Calculated properties

According to TASK, LiLuO₂ (I4₁/amd, No. 141) (under biaxial strain of +1.5% in the (110) plane) has a conduction-band effective mass of 0.48 mₑ.
At the r²SCAN+D3(BJ) level, TiBr₂Cl (Amm2, No. 38) (under biaxial strain of +0.5% in the (100) plane) shows a calculated bandgap energy of 0.5 eV.
At the GLLB-SC level, RbIBr₂ (R-3m, No. 166) (uniaxially strained by +1.2% along [0001]) shows a conduction-band effective mass of 1.00 mₑ.
According to DFT-PBEsol, MoCoIrGe (F-43m, No. 216) has a density of states within about 0.2 eV of the Fermi energy of 0.716 states/eV per atom, a mean carrier speed at the Fermi energy of 2.357 10⁵ m/s, a Voigt–Reuss–Hill shear modulus of 66.52 GPa, a Hill-averaged Young's modulus of 184.5 GPa, an elastic stiffness c11 of 315.1 GPa and an elastic stiffness c12 of 250.4 GPa.
At the DFT-r2SCAN level, Ag₂ZnGeSe₂Te₂ (C2, No. 5) shows an avg. NN distance at the Ge site (4 neighbors) of 2.515 Å.
At the DFT-PBEsol level, Pt3AgRh4 (P2/m) shows an avg. NN distance at the Rh site (12 neighbors) of 2.718 Å.
According to MACE-MPA-0 (machine-learned potential), TiW₂CrN₂ (P4mm, No. 99) has a Voigt–Reuss–Hill shear modulus of 107.8 GPa, a Hill-averaged Young's modulus of 286.7 GPa, an elastic stiffness c11 of 427.3 GPa, an elastic stiffness c12 of 266.1 GPa, an elastic stiffness c13 of 181.0 GPa and an elastic stiffness c33 of 429.9 GPa.
According to DFT (LDA), Li₅BiO₅ (C2/m, No. 12) has a conduction-band effective mass of 0.51 mₑ.
At the PBEsol+DMFT level, Zr₆AlCrO₂ (Amm2, No. 38) (at 8 GPa) shows a largest long-lived d-shell local moment in the paramagnetic state of 0.582 μB, a largest instantaneous d-electron local moment of 2.164 μB and a mass enhancement factor of 1.133.
At the MACE-MPA-0 (machine-learned potential) level, Ti₄Mn₃Ru (Pmmm, No. 47) shows a K_0 of 171 GPa.
At the PBEsol+SOC level, BaFe2N4O14 (C2/c) shows a magnetization M of 0.3 μ_B/atom.
According to PET-OMAD-S+D3(BJ) (machine-learned potential), Ca3Ga3Sn2VO14 (P321) has a cell volume per atom of 12 Å3/atom.